{"formula": "the aqueous cleavage of the Si-O bond of Si(CH3)2(OH)-OSiH3 (a cluster model of a low-k organosilicate) by HF2⁻ with NH4⁺", "case": "3 further explicit waters, etchant at 1 mol/L, its parts already together, associative path", "xc": "ωB97M-V/SMD//B3LYP-D4", "remark": "this method missed its lab check", "ΔGRC relative to isolated reactants (T = 25 °C) [kJ mol⁻¹]": 24.9, "ΔG‡(TS1) vs. separated reactants (Si–F formation, 25 °C) [kJ mol⁻¹]": 73.0, "relative Gibbs energy of the intermediate adduct (25 °C, separated reactants taken as zero) [kJ mol⁻¹]": 65.2, "G_rel of the product complex (25 °C, reference: infinitely separated reactants) [kJ mol⁻¹]": 24.2}
{"formula": "aqueous-phase hydrolysis of the In-N linkage by H3O⁺ in the In(OH)2(H2O)-NHIn(OH)2(H2O) cluster representing InN", "case": "explicit solvation by 3 extra waters, 1 molar etchant, hydrolytic mechanism", "xc": "ωB97M-V/SMD//B3LYP-D4", "remark": "this method missed its lab check; includes the metal's uptake of water; the metal may hold too few waters; forms with a further bridge, which can be much lower, were left out", "ΔGRC relative to isolated reactants (T = 25 °C) [kJ mol⁻¹]": -86.0, "G_rel(TS) referenced to separated reactants, In-N bond cleavage plus H transfer, 25 °C [kJ mol⁻¹]": -7.7, "G_rel of the product complex (25 °C, reference: infinitely separated reactants) [kJ mol⁻¹]": -98.5}
{"formula": "aqueous oxidation of the Si-Sb bond of SiH2(OH)-SbH2 (a cluster model of antimony-doped silicon) by ClO⁻", "case": "extra explicit H2O: 3, etchant: 1 mol/L, mechanism: one-step oxidation", "xc": "PBE0-D3(BJ)/SMD//B3LYP-D4", "remark": "this method missed its lab check", "ΔGRC relative to isolated reactants (T = 25 °C) [kJ mol⁻¹]": 16.4, "Gibbs energy of the transition state relative to the separated reactants (Si-O forms, Sb-O forms, Si-Sb breaks and O-Cl breaks, 25 °C) [kJ/mol]": 43.0, "G_rel of the product complex (25 °C, reference: infinitely separated reactants) [kJ mol⁻¹]": -369.9}
{"formula": "aqueous oxidation of the Si-P bond of Si(OH)3-PH2 (a cluster model of phosphorus-doped silicon) by H2O2", "case": "reactants plus 3 explicit H2O, etchant conc. 1 M, multistep oxidative route", "xc": "DLPNO-CCSD(T)/CBS//B3LYP-D4 plus ωB97M-V/SMD solvation", "remark": "this method missed its lab check", "ΔGRC relative to isolated reactants (T = 25 °C) [kJ mol⁻¹]": 24.4, "relative Gibbs energy of the intermediate adduct (25 °C, separated reactants taken as zero) [kJ mol⁻¹]": 92.1, "TS2 Gibbs energy relative to the reactant asymptote, P-O forming, Si-P breaking, O-O breaking, 2 H transfers, 25 °C [kJ mol⁻¹]": 108.5, "G_rel of the product complex (25 °C, reference: infinitely separated reactants) [kJ mol⁻¹]": -421.7}
{"formula": "H3O⁺-assisted B–O bond scission by aqueous H3PO4 in the BF2–OSi(OH)3 cluster model of borosilicate glass", "case": "associative route in 1 M pre-associated etchant with 3 extra explicit solvent waters", "xc": "LC-ωPBE-D3(BJ)/SMD//B3LYP-D4", "remark": "this method missed its lab check", "ΔGRC relative to isolated reactants (T = 25 °C) [kJ mol⁻¹]": 20.0, "first transition-state free energy with respect to infinitely separated reactants (boron–oxygen bond formation and hydrogen transfer, 25 °C) [kJ mol⁻¹]": 32.0, "ΔG of the first intermediate (adduct) vs. separated reactants at 25 °C [kJ mol⁻¹]": -15.1, "Gibbs free energy of the second transition state (H transfer) relative to the separated reactants at 25 °C [kJ mol⁻¹]": 0.4, "Gibbs free energy of the second intermediate (adduct) relative to the separated reactants at 25 °C [kJ mol⁻¹]": -5.5, "TS3 free energy vs. free reactants (B-O bond rupture, 25 °C) [kJ mol⁻¹]": 41.1}
{"formula": "Si–O bond cleavage in Si(OSiH3)(OH)2-OSiH3 (a cluster model of SiO2) by F⁻ in aqueous solution", "case": "1 explicit waters beyond the reactants, c(etchant) = 1 mol/L, associative", "xc": "ωB97M-V/C-PCM//B3LYP-D4", "remark": "this method missed its lab check; with so few waters the separated reactants lie too high, so the etchant seems too reactive", "ΔGRC relative to isolated reactants (T = 25 °C) [kJ mol⁻¹]": -20.6, "ΔG‡(TS1) vs. separated reactants (Si–F formation, 25 °C) [kJ mol⁻¹]": 2.4, "relative Gibbs energy of the intermediate adduct (25 °C, separated reactants taken as zero) [kJ mol⁻¹]": -15.0, "ΔG‡(TS2) with respect to the separated reactants for Si–O bond scission at 25 °C [kJ mol⁻¹]": 26.4, "G_rel of the product complex (25 °C, reference: infinitely separated reactants) [kJ mol⁻¹]": 1.6}
{"formula": "the aqueous cleavage of the Sn-O bond of Sn(CH3)2(OH)-OSn(OH)2CH3 (a cluster model of a tin-oxo resist) by H3PO4", "case": "3 further explicit waters, etchant at 1 mol/L, a path on which the metal first binds the new group", "xc": "ωB97M-V/C-PCM//B3LYP-D4", "remark": "this method missed its lab check; includes the metal's uptake of water; the metal may hold too few waters; forms with a further bridge, which can be much lower, were left out", "ΔGRC relative to isolated reactants (T = 25 °C) [kJ mol⁻¹]": -33.3, "Gibbs energy of the first transition state relative to the separated reactants (Sn-O forms and Sn-O breaks, 25 °C) [kJ/mol]": -23.4, "ΔG(INT) relative to isolated reactants (bond unbroken, new metal-bound group other than H₂O, T = 25 °C) [kJ mol⁻¹]": -44.8, "G_rel of the product complex (25 °C, reference: infinitely separated reactants) [kJ mol⁻¹]": -40.4}
{"formula": "H3PO4-mediated Si–N bond breaking with H3O⁺ participation in the Si(NH2)2F-N(SiH3)2 cluster model of SiN_x in aqueous media", "case": "associative route in 1 M pre-associated etchant with 3 extra explicit solvent waters", "xc": "ωB97M-V/C-PCM//B3LYP-D4", "remark": "this method missed its lab check", "ΔGRC relative to isolated reactants (T = 25 °C) [kJ mol⁻¹]": -5.9, "ΔG of the first intermediate (adduct) vs. separated reactants at 25 °C [kJ mol⁻¹]": -21.7, "Gibbs free energy of the second transition state (H transfer) relative to the separated reactants at 25 °C [kJ mol⁻¹]": -18.2, "Gibbs free energy of the second intermediate (adduct) relative to the separated reactants at 25 °C [kJ mol⁻¹]": -57.0, "Gibbs free energy change for forming the third intermediate (adduct) from the isolated reactants at 25 °C [kJ mol⁻¹]": -86.7, "relative Gibbs energy of intermediate 4 (adduct, 25 °C, separated reactants taken as zero) [kJ mol⁻¹]": -85.1}